Computed values

| compound | space group | system | theory | remark | result |
|---|---|---|---|---|---|
| ordered InSe<sub>0.875</sub>S<sub>0.125</sub> | P3m1 | neutral vacant Se site (VSe) (site 2 of 7), 48 atoms per supercell | GAM | - | calculated widest gap near the Fermi level 0.617 eV; calculated gap between filled and empty levels 0.617 eV |
| Mg-Ag-In compound Mg<sub>2</sub>Ag<sub>3</sub>In | Cmmm | (010) face, 20.8 Å thin film | r2SCAN | - | mean distance to the nearest neighbour 2.850 Å; distance between the film's outermost nuclei 19.24 Å; shortest distance between two atoms 2.799 Å |
| La<sub>2</sub>Mn<sub>2</sub>CGe<sub>2</sub> (010) | C2/m | 4.1 Å thin film | MACE-MPA-0 (machine-learned potential) | - | surface energy 1.29 J/m² |
| Hf3Sn2S2Se8 | P-3m1 | Ga substituting for Sn, 1 in 6 | HSE06+D3(BJ) | doubtful: it includes the strain energy of another functional's geometry | substitution energy 0.81 eV |
| Ta<sub>3</sub>MoAsP<sub>3</sub> | Amm2 | - | r2SCAN | - | density of states within about 0.4 eV of the Fermi level 0.318 states/eV per atom |
| Co-Pd-Ni compound CoPd<sub>3</sub>Ni<sub>3</sub> | R3m | (11-20) face, 6.5 Å thin film | PBEsol | - | magnetic moment 0.72 μB per atom |
| MoSSe | R3m | sheet, 1 layer | LDA | - | electron effective mass 0.50 electron masses |
| Co-Ga compound Co<sub>7</sub>Ga<sub>3</sub> | C2/m | - | r2SCAN | doubtful | formation energy -0.13 eV per atom |